Compound; Space group; System; Method; Remark; Result
short-circuited TiN(111)/Pca2_1-Hf0.5Zr0.5O2(001)/TiN(111) heterostructure with each electrode terminated by its Ti plane; -; 8 cation planes thick, ordered alloy, rock-salt TiN strained to fit the film, abrupt single-domain model, polarization counted from cubic fluorite, with V in place of all the outermost cations and 1/2 O added for each outermost cation at its top interface, polarized toward the top interface, planes counted from the interface that the polarization points away from; r²SCAN+rVV10; not checked against measurements; "local density of states at the Fermi energy in cation plane 7 0.039 per eV per cation; local density of states at the Fermi energy in cation plane 8 1.1 per eV per cation"
Sc2O3 (amorphous); -; one H2 molecule, at one cell's bottleneck, in a ring of 3 Sc and 3 O atoms, centred 1.8 Å from the nearest atom of the undisturbed glass, closest contact H to Sc 1.94 Å; PBE0-D3(BJ) on r²SCAN+rVV10 geometries; "not checked against measurements; a learned potential made the glass; for the intact gas, which may also react with the glass"; "bottleneck energy of the easiest permeation path through the glass, relative to the permeant in vacuum 1.83 eV; E_TS − E_min for diffusion (TS: highest point of the easiest path through the glass, min: lowest-energy site) 1.79 eV"
polar o-Hf0.5Zr0.5O2 co-doped on the cation sublattice with Sr (6.25%) and Nb (12.5%); -; at zero stress, one Hf13Zr13Nb4Sr2O64 SQS realization, spatially uniform switching, roles of polar and spacer layers exchanged; r²SCAN+rVV10; "this method missed its lab check; another path to the same state is lower; real films switch at far lower fields"; "intrinsic coercive field from the maximum slope of the switching path, forward 9.4 MV/cm; ideal coercive field from the steepest point of the switching energy profile, backward 9.0 MV/cm"
aqueous cleavage of the Ge-Ge bond of Ge(OGeH3)2(GeH3)-GeH3 (a cluster model of germanium under its native oxide) by HF; -; 3 additional explicit water molecules, 1 M etchant, associative mechanism; ωB97M-V/SMD//B3LYP-D4; this method missed its lab check; "Gibbs free energy of association of the separated reactants into the reactant complex at 25 °C 15.2 kJ/mol; first transition-state Gibbs energy referenced to infinitely separated reactants (germanium–fluorine bond formation and 2 hydrogen transfers, 25 °C) 69.3 kJ/mol; free energy of intermediate 1 (adduct) at 25 °C with respect to the separated reactants 59.5 kJ/mol; Gibbs free energy change at 25 °C from the separated reactants to the second intermediate, with the bond broken and a new group bonded to the central atom 110.5 kJ/mol; G_rel of the 3rd TS (H transfer, T = 25 °C, zero at separated reactants) 111.2 kJ/mol; Gibbs free energy change from the separated reactants to the product complex at 25 °C -6.5 kJ/mol"
uncoated wurtzite-phase ZnO (10-10); -; ordered monolayer of the carboxylic acid C13H10O2 (R-COOH → RCOO* + H*, R = biphenyl-4-yl, H* on a surface anion), areal density 2.98 nm⁻², 1-molecule supercell; optB88-vdW on rev-vdW-DF2 geometries; not checked against measurements; energy of reaction per attached molecule starting from the unfunctionalised substrate and the gas (negative if downhill) -3.38 eV
pristine (110) face of RuO2; -; ordered monolayer of the thiol C4H10S (R-SH → RS* + H*, R = butyl, H* on a surface anion), areal density 5.1 nm⁻², 2-molecule supercell; r²SCAN+rVV10 on rev-vdW-DF2 geometries; "this kind of calculation missed its lab check; r2SCAN+rVV10's magnetism here may be an artefact; such changes were mostly too negative; without spin, though the layer may be magnetic"; ΔWF upon coating -2.23 eV
transition state for O diffusion into Al-terminated RuAl(100); -; weakest-bound O_ads of 7 per cell (9.8 atoms nm⁻²), between its minimum-energy sites on the surface and in the first 2.15 Å below, coadsorbates staying on the surface; rev-vdW-DF2; "the layer reconstructs the surface, and other reconstructions may be lower; a whole plane shifted sideways, so it may depend on the slab's size; the saddle leads to a state with another adatom moved"; "O height above the topmost atoms of the clean surface 0.07 Å; shortest O–Al distance 1.85 Å; shortest O–Ru distance 2.05 Å; distance d_O–O to the nearest neighbouring O of the overlayer 2.49 Å; Bader charge on O -1.37 e"
O vacancy in amorphous In–Sn–Zn–O with a cation ratio In:Sn:Zn of 4:1:1; -; mean value over the sites; HISS; "a learned potential made the glass; not checked against measurements; only 5 of 24 sites gave a value; in r2SCAN it would probably ionise first at most sites; a larger cell would probably lower r2SCAN's barrier at most sites"; lowest single-hop vacancy migration barrier, charge 0 2.14 eV
wurtzite AlN; P63mc; Mg on Al's site next to Zr on Al's site, charge 0, atom: N with 2 Al at 1.86 Å, 1 Zr at 1.99 Å and 1 Mg at 2.07 Å, 2.0 Å from the defect; PBEsol ΔSCF on r²SCAN geometries; such values missed their lab check; N 1s binding energy shift with respect to the pristine bulk -0.37 eV
InGaZnO4; P2/m, no. 10; technetium incorporated on the gallium sublattice, Ga and Zn ordered in rows, charge 0, spin 2, about Cs symmetry, nucleus: O with 1 Ga at 1.84 Å, 1 Zn at 1.99 Å and 1 Tc at 2.03 Å, 2.03 Å from the atom with the most spin, mean of 2 alike; HSE; -; net p-electron spin within the atom's projector augmented-wave sphere 0.071 electrons
NH3(ad) → NH2(ad) + H(ad) on Cp/Ru(10-15) (Cp precoverage 1.8 × 10¹⁴ cm⁻²); -; slab cell with a surface area of 1.69 nm²; optB88-vdW//rev-vdW-DF2; "the same calculation in rev-vdW-DF2 missed its lab check on clean surfaces' barriers; the clean surface's cell may differ in width"; ΔE_a,app (covered − clean), with gas-phase reference states 0.32 eV
amorphous In-Ga-Zn oxide (In:Ga:Zn = 1:1:2); -; "Zn atom (bonded to 4 O; 3.33 Å from the defect) at an O vacancy (charge +2; the missing O was bonded to 1 In, 1 Ga and 1 Zn; nearest metals In at 2.2 Å, Ga at 2.3 Å, Zn at 2.4 Å, Zn at 3.2 Å and Zn at 3.3 Å)"; r²SCAN; "not checked against measurements; a learned potential made the glass; without the cell's charged background, about 0.2 eV higher per unit of positive charge; with the core hole its sign may differ"; "ΔE_B(Zn 1s, initial state) with respect to the pristine-film Zn average -0.34 eV; change in the atom's initial-state Zn 1s binding energy on introducing the defect 0.03 eV"
the aqueous cleavage of the Ge-O bond of Ge(OH)3-OSiH3 (a cluster model of SiGe's oxide) by F⁻; -; 2 further explicit waters, etchant at 1 mol/L, associative path; DLPNO-CCSD(T)/CBS//B3LYP-D4 plus ωB97M-V/SMD solvation; this method missed its lab check; "Gibbs free energy of association of the separated reactants into the reactant complex at 25 °C 3.2 kJ/mol; ΔG of TS1 for Ge-F bond formation at 25 °C with respect to the separate reactants 14.7 kJ/mol; free energy of the adduct intermediate relative to the isolated reactants at 25 °C -2.9 kJ/mol; Gibbs free energy of TS2 (Ge–O bond cleavage) relative to the separated reactants at 25 °C 47.7 kJ/mol; Gibbs free energy change from the separated reactants to the product complex at 25 °C 11.5 kJ/mol"
bare WC(0001), ending in W; -; ordered monolayer of the amine C18H39N (R-NH2 → RNH2*, R = octadecyl), 5.47 molecules per nm², 2 per cell; optB88-vdW on rev-vdW-DF2 geometries; "this kind of calculation missed its lab check; such changes were mostly too negative; noisy by about 0.05 eV"; ΔWF upon coating -3.06 eV
a-Ga-Zn-O (cation ratio Ga:Zn = 5:1); -; O atom (bonded to 1 Ga and 2 Zn at 1.78 to 1.97 Å), quenched, defect-free, sample ID 6; r²SCAN; "such values missed their lab check; a learned potential made the glass"; "nuclear quadrupole coupling constant C_Q of ¹⁷O 5.02 MHz; asymmetry η_Q of the quadrupole coupling tensor 0.58"
pristine (101) facet of anatase TiO2; -; F atom (bonded to 2 Ti of the surface) of reacted NF3 (split into NO (with O from the slab, with no bond to the surface) and 3 × F (on Ti)), θ = 0.86 nm⁻²; r²SCAN ΔSCF on r²SCAN+rVV10 geometries; "its lab check passed, but had no case like this; other products may be lower"; F 1s core ionization energy (relative to the vacuum level of the surface with no adsorbate, calibrated using one experimental peak) 690.53 eV
cubic diamond (C); -; Li_C, charge +1, spin 1, about C3v symmetry, nucleus: Li with 10 C at 1.73 to 2.43 Å, part of the defect, 1.73 Å from the atom with the most spin; HSE; may be spin-contaminated; atomic d spin population ρ_d (PAW sphere) 0.002 electrons
monoclinic HfO2; P21/c, No. 14; La_Hf-W_Hf complex, ground-state structure at each charge state q; HSE; not checked against measurements; "algebraically smallest eigenvalue of P_ij, the elastic dipole tensor, in the +1 charge state with E_F at the valence-band edge (positive if the crystal expands) 6.5 eV; P_2 (principal elastic dipole components ordered P_1 ≤ P_2 ≤ P_3, positive = expansive), q = +1, E_F = E_VBM 14.9 eV; maximum eigenvalue of the elastic dipole tensor P_ij for q = +1 and E_F = E_VBM (positive = expansive) 17.6 eV"
Al; Fm-3m; interstitial S at the 1/2⟨110⟩ 60° dislocation, Burgers vector 1/2⟨110⟩, line along ⟨110⟩, glide plane (111), one defect per 8.5 Å of line; GGA-PBEsol; -; "S nearest-neighbour distance in bulk 2.22 Å; Löwdin charge of S in the bulk -0.02 e"
H loss from SiH3N(CH3)2* to give SiH2N(CH3)2* and H* on the Si-terminated (112) facet of tetragonal-phase WSi2 already carrying 8.0 Cl adatoms per nm²; -; slab cell with a surface area of 1.24 nm²; optB88-vdW//rev-vdW-DF2; "the same calculation in rev-vdW-DF2 missed its lab check on clean surfaces' barriers; the layer has a lower arrangement that the search missed; the surface itself rearranges; may include a further rebuilding of the surface"; apparent activation barrier, referenced to the gas-phase reactant 1.08 eV
second transition state in the aqueous cleavage of the Si-O bond of Si(CH2CH2CF3)(OH)2-OSiH3 (a cluster model of a low-k film or a silane's monolayer) by HF2⁻; -; "3 further explicit waters, etchant at 1 mol/L, associative path; at this point: Si-O breaks and H transfer"; ωB97M-V/SMD//B3LYP-D4; -; "Si–O(leaving group) Wiberg bond index 0.39; IAO partial charge of the central Si 1.82 e; IAO charge q(O) of the leaving atom -0.93 e"
a-In–Ga–Zn–O with cation ratio In:Ga:Zn = 1:3:6; -; "Zn atom (neighbours O at 2.00, 2.04 and 2.10 Å; H at 1.64 Å; nearest metal Zn at 2.62 Å; 1.64 Å from the defect) at interstitial H (charge -1; as H on metal; nearest metals Zn at 1.6 Å, Zn at 1.7 Å, Zn at 2.9 Å, Zn at 3.1 Å and Zn at 3.2 Å)"; LAK ΔSCF on r²SCAN geometries; "not checked against measurements; a learned potential made the glass; usually not the lowest form at this charge; includes a lasting rearrangement of the glass; without the cell's charged background, about 0.2 eV higher per unit of positive charge"; Zn 2p chemical shift in binding energy, referenced to the average of all Zn sites in the defect-free film 0.79 eV
a-In–Ga–Zn–O with cation ratio In:Ga:Zn = 2:3:1; -; Zn atom (bonded to 4 O at 1.92 to 2.08 Å), quenched, defect-free, sample ID 6; HSE06 on r²SCAN geometries; "such values missed their lab check; a learned potential made the glass"; zinc-67 quadrupolar coupling C_Q 21.5 MHz
a-In-Ga-O (cation ratio In:Ga = 1:2); -; "O atom (bonded to 3 In; 3.15 Å from the defect) at an O vacancy (charge +2; the missing O was bonded to 3 Ga; nearest metals Ga at 2.0 Å, Ga at 2.1 Å, Ga at 2.2 Å, In at 3.2 Å and Ga at 3.7 Å)"; r²SCAN; "such values missed their lab check; a learned potential made the glass; includes a lasting rearrangement of the glass"; "nuclear quadrupole coupling constant C_Q of ¹⁷O 5.43 MHz; asymmetry η_Q of the quadrupole coupling tensor 0.81"
otherwise adsorbate-free GaAs(110) surface; -; "reaction AsH2* + H* → AsH* + H2(g) (elimination from an adsorbed fragment; the group's H leaves with the other site's H, and its As atom bonds to that site) at two bonded surface atoms (Ga-AsH2 and As-H), in-plane supercell area 1.35 nm²"; rev-vdW-DF2//r²SCAN+rVV10; not checked against measurements; reaction energy including product desorption 0.47 eV
gaseous InMe2(GeH3); -; name: (germyl)dimethylindium; binary-encounter-Bethe (BEB) theory on G0W0 levels//ωB97X-D3(BJ); this method missed its lab check; peak total electron-impact ionisation cross-section 16.3 Å²
ZrSi2; Cmcm, No. 63; free-standing [100] NW (diameter 0.59 nm), 6 atoms per unit cell, composition Zr2Si4, T = 300 K, transport along the wire axis; r²SCAN; "not checked against measurements; magnetic here, unlike the bulk, perhaps spuriously"; "ballistic conductance 1.56 G₀; ballistic conductance per unit area 0.443 ×10¹⁵ S/m²; (G_bal/A)/(G_bal/A)_bulk 1.33; conductivity normalised by its bulk value at the same constant τ 1.09; relative contribution of the majority spin channel to the total ballistic conductance 35 %"
Au at an Ta site in a-Ta4N; -; averaged over the different sites; RPBE on r²SCAN geometries; "not checked against measurements; a learned potential made the glass; sites were chosen for an easy hop of the host's atom"; migration barrier into a neighboring Ta vacancy 0.83 eV
a-In-Zn-O (cation ratio In:Zn = 2:1); -; "O vacancy with one H 3.3 Å away (charge 0; as H on metal; the missing O was bonded to 1 In and 2 Zn; the metals nearest to the vacant site are In at 2.0 Å, In at 2.0 Å, In at 2.6 Å, In at 2.7 Å and In at 3.8 Å)"; HSE06 on r²SCAN geometries; "not checked against measurements; a learned potential made the glass; it may ionize in a larger cell; this form is never the stable one in HSE06"; "rms EPR linewidth ΔB_rms (whole pattern, In, Ga and H hyperfine structure) 242.7 mT; standard deviation of the complete electron paramagnetic resonance line shape from hyperfine coupling to all indium, gallium and hydrogen nuclei but the single largest contributor 144.7 mT; fractional spin participation ratio in a supercell of approximately 170 atoms 0.058"
Be/Sb co-substituted rutile TiO2 (1 Be and 2 Sb per 16 f.u., each replacing one Ti); -; most stable of the configurations considered, sp. gr. P1, a ≤ b (ideal rutile axes), single domain at 0 K, cell fixed at its stress-free shape and volume; GGA-PBEsol; "the same calculation in r2SCAN+rVV10 missed its lab check; the rutile cell is partly reconstructed; the rutile cell can't hold a distortion that may lower it; the cell is polar, so this may be a frozen ferroelectric's response; undoped rutile TiO2 comes out much too soft"; "effective dielectric constant along the c axis over a ±1 MV/cm field range 160; polarization change ΔP from 0 to 1 MV/cm along the stiffer of the ±c directions 13.91 μC cm⁻²; U_stored (1 MV/cm, E ∥ c, stiffer polarity) 6.19 J/cm³; induced dipole moment per unit volume at 1 MV/cm along +c or −c, whichever is dielectrically softer 14.24 μC cm⁻²; energy stored per unit volume at 1 MV/cm with the field along c in the more easily polarised sense 6.34 J/cm³"
m-ZrO2; -; F_O-V_O complex, at the energy minimum of the migration path; r²SCAN; "a rival form or path lies close; not checked against measurements"; "defect relaxation volume in charge state +1 at E_F = E_VBM -1.9 Å^3; relaxation volume of the defect with charge +1, electron chemical potential at the CBM -1.8 Å^3"
SiO2(101) (α-cristobalite, 4.9 Cl/nm²); -; etch step (*O)3SiCl + Cl2(g) → (*O)2SiCl2 + *OCl (Cl2 breaking the Si-O back bond), A_cell = 1.63 nm²; rev-vdW-DF2//r²SCAN+rVV10; "r2SCAN+rVV10 missed its lab check on barriers; a lower path may exist"; "E_a (from the adsorbed state) 2.76 eV; TS energy relative to isolated reactants 2.51 eV; back-reaction barrier 0.47 eV; overall activation energy (maximum energy increase from any state to any subsequent state) 2.76 eV"